| Compound | Space group | System | Functional | Remark | Result |
|---|---|---|---|---|---|
| Ni3Cu3Sn2 | Pm | -3% uniaxial strain along [001] | GGA-PBE | - | length of lattice vector a 5.367 angstrom; cell length b 4.351 angstrom; lattice constant c 5.247 angstrom; volumetric mass density 9.248 g/cc; mean distance to the closest neighbouring atom 2.554 angstrom; shortest Sn–neighbor distance in the first coordination shell 2.622 angstrom |
| Al₃NP₂ | No. 156 | (0001) plane strained biaxially by +1.5% | GGA-PBE | without LO-TO splitting | highest-frequency Γ mode without LO–TO splitting 656 1/cm |
| Ca2CuFe2P4 | Ibam | - | GGA-PBE | - | length of lattice vector a 9.495 angstrom; cell length b 11.30 angstrom; lattice constant c 5.425 angstrom |
| Al₂AsSb | No. 160 | - | DFT-LDA | - | length of lattice vector a 4.162 angstrom; lattice constant c 20.44 angstrom; volumetric mass density 4.072 g/cc; mean distance to the closest neighbouring atom 2.502 angstrom; shortest Al–neighbor distance in the first coordination shell 2.450 angstrom; distance from aluminum to the furthest atom in its first coordination sphere 2.645 angstrom |